Calculated properties

AuRh₄Y₅ (P4/mmm) by DFT-r2SCAN => states at the Fermi level 0.46 per eV per atom
C₁₂H₁₂Br₄N₂O₄ (C2/c) by r²SCAN + spin-orbit coupling => valence spin splitting 0.00 meV, valence spin splitting coefficient α 0.00 eV Å, conduction spin splitting 0.00 meV, conduction spin splitting coefficient α 0.00 eV Å